First-principles data

Sr3CuIrO6 (strontium copper iridium oxide) (space group No. 15); r2SCAN; mean Bader charge (Sr) 1.59 e; mean Bader charge (Cu) 1.02 e; mean Bader charge (Ir) 1.65 e; mean Bader charge (O) -1.24 e
Y2Au3Al intermetallic (space group No. 69); r2SCAN; colour CIELAB (L*) 79; colour CIELAB (a*) -2; colour CIELAB (b*) 16; colour CIELAB (C*) 16
C14H19NO4S (space group No. 4); HSE06; calculated least direct gap 4.91 eV; calculated band gap with spin-orbit coupling 4.88 eV
CaPd2In intermetallic (space group No. 194); r2SCAN; quadrupole coupling size (Pd) 14.5 MHz; highest NQR line (Pd) 4.34 MHz; field gradient Vzz (In) 17.8 ×10²¹ V/m²; field gradient's asymmetry (In) 0.00; quadrupole coupling size (In) 333 MHz; highest NQR line (In) 55.5 MHz